{"formula": "adsorbed NH3 on Si-terminated TaSi2(10-12)", "xc": "RPBE//rev-vdW-DF2", "remark": "the same calculation in rev-vdW-DF2 missed its lab check", "adsorption energy (negative if bound) [eV]": -0.45}
{"formula": "Cr(CO)6 adsorbed on bare Mo(110)", "case": "coverage 0.89 per nm², intact", "xc": "vdW-DF2", "remark": "the same calculation in r2SCAN+rVV10 missed its lab check", "adsorption energy (negative if bound) [eV]": -1.92}
{"formula": "SiF4 adsorbed on Si-terminated ZrSi2(021) (axes c < a < b)", "xc": "RPBE//rev-vdW-DF2", "remark": "the same calculation in rev-vdW-DF2 missed its lab check", "adsorption energy (negative if bound) [eV]": 0.08, "formation energy (against HF(g), SiH4(g) and H2(g)) [eV]": -4.55}
{"formula": "CH3F adsorbed on hydroxylated monoclinic HfO2(-111), with 2.3 terminal OH and 2.3 bridging OH per nm²", "case": "coverage 0.76 per nm², intact", "xc": "rev-vdW-DF2//r2SCAN+rVV10", "remark": "not checked against measurements", "adsorption energy (negative if bound) [eV]": -0.64}
{"formula": "N2* on Ru(10-15)", "xc": "rev-vdW-DF2", "remark": "this method missed its lab check", "adsorption energy (negative if bound) [eV]": -1.05, "formation energy (against NH3(g) and H2(g)) [eV]": 0.64}
{"formula": "SiH3(NMe2) adsorbed on bare rutile TiO2(110)", "case": "coverage 0.87 per nm², intact", "xc": "ωB97M-V//r2SCAN+rVV10", "remark": "not checked against measurements; depends on the slab's thickness; at best metastable, as a reacted form is lower in r2SCAN+rVV10", "adsorption energy (negative if bound) [eV]": -1.31}
{"formula": "hexafluorobutadiene adsorbed on amorphous InGaZnO4 with 6.9 OH per nm²", "case": "coverage 0.86 per nm², intact", "xc": "RPBE-D3//r2SCAN+rVV10", "remark": "not checked against measurements; electrons probably enter the slab's conduction band, so it's sensitive to the cell and method; a lower structure may have been missed; one small patch, and a learned potential made the glass; the surface is metastable, as it has a lower form; a bond of the surface opens", "adsorption energy (negative if bound) [eV]": -1.75}
{"formula": "RuO4 adsorbed on a free monolayer of MoS2, with one top S in 16 missing", "case": "coverage 0.72 per nm², intact", "xc": "RPBE-D3//r2SCAN+rVV10", "remark": "not checked against measurements; at best metastable, as a reacted form is lower in r2SCAN+rVV10", "adsorption energy (negative if bound) [eV]": -0.53}
{"formula": "NH3 on hydroxylated α-Al2O3(0001) (5.1 terminal OH, 5.1 bridging OH per nm²)", "case": "coverage 0.73 per nm², intact", "xc": "rev-vdW-DF2//r2SCAN+rVV10", "remark": "not checked against measurements; at best metastable, as a reacted form is lower in r2SCAN+rVV10; a bond of the surface opens", "adsorption energy (negative if bound) [eV]": -1.08}
{"formula": "HCl on the clean bixbyite Y2O3(111) surface", "case": "coverage 0.52 per nm², intact", "xc": "RPBE-D3//r2SCAN+rVV10", "remark": "not checked against measurements; at best metastable, as a reacted form is lower in r2SCAN+rVV10", "adsorption energy (negative if bound) [eV]": -0.30}
{"formula": "CH3-precovered Rh(111) (6.0 CH3 per nm²) with adsorbed CH4", "case": "1.01 nm² cell", "xc": "optB88-vdW//rev-vdW-DF2", "remark": "the same calculation in rev-vdW-DF2 missed its lab check on clean surfaces; the search may have missed a lower arrangement of the layer", "adsorption energy (negative if bound) [eV]": -0.22, "change in adsorption energy from the clean surface (positive if weaker) [eV]": -0.04}
{"formula": "H2S/monolayer WS2, freestanding", "case": "coverage 0.72 per nm², intact", "xc": "RPBE-D3//r2SCAN+rVV10", "remark": "not checked against measurements", "adsorption energy (negative if bound) [eV]": -0.19}
{"formula": "CO adsorbed at the fluorinated (-111) face of monoclinic ZrO2, 18.0 F per square nanometre", "case": "coverage 0.75 per nm², intact", "xc": "RPBE-D3//r2SCAN+rVV10", "remark": "not checked against measurements; the surface is metastable, as it has a lower form", "adsorption energy (negative if bound) [eV]": -0.11}
{"formula": "AlMe3 adsorbed on bare rutile GeO2(110)", "case": "coverage 0.93 per nm², intact", "xc": "HSE06-D3//r2SCAN+rVV10", "remark": "not checked against measurements; the gap nearly closes, so it's sensitive to the cell and method; depends on the slab's thickness; counts from the monomer, though the vapour can be largely dimers; at best metastable, as a reacted form is lower in r2SCAN+rVV10", "adsorption energy (negative if bound) [eV]": -1.28}
{"formula": "SiH2(NEt2)2 adsorbed on Si(111), with one H on each top Si atom", "case": "coverage 0.65 per nm², intact", "xc": "rev-vdW-DF2//r2SCAN+rVV10", "remark": "not checked against measurements", "adsorption energy (negative if bound) [eV]": -0.55}
{"formula": "SiF4 adsorbed on bare α-quartz SiO2(0001) with siloxane-bridge termination", "case": "coverage 0.70 per nm², intact", "xc": "r2SCAN+rVV10", "remark": "not checked against measurements", "adsorption energy (negative if bound) [eV]": -0.28}